IrRh2VY2 [#12]
functional: DFT-LDA
remark: doubtful: it includes the strain energy of another functional's geometry
ΔH_mix relative to Y2VIr3 (R-3m) and Y2VRh3 (R-3m): -5.295 meV per atom